Simulation summary

Within MACE-MPA-0 (machine-learned potential), KNaHCl (I-4m2) (remark: doubtful: the cell and its end members may not have kept one structure) is found to have a mixing energy relative to NaKCl2 and NaKH2 in the P4/mmm structure of 25.83 meV atom⁻¹.